Computed values

- CHCHCHCHCHCO on the (111) surface of rhodium: optB88-vdW//rev-vdW-DF2 (remark: the same calculation in rev-vdW-DF2 missed its lab check) ΔE<sub>f</sub> (vs. CH<sub>4</sub>(g), H<sub>2</sub>O(g), H<sub>2</sub>(g)) 5.41 eV
- C adatom on the Mo(321) surface with an initial C areal density of 9.0 nm⁻², periodic surface cell of 1.11 square nanometres: rev-vdW-DF2 (remark: this method missed its lab check on clean surfaces; the surface itself rearranges; the layer rearranges into a higher form than its reference, and a lower one may exist; the search may have missed a lower arrangement of the layer; may include a further rebuilding of the surface) formation energy relative to CH<sub>4</sub>(g) and H<sub>2</sub>(g) 1.67 eV, adsorption energy penalty vs. the clean surface (positive = weaker binding) 0.68 eV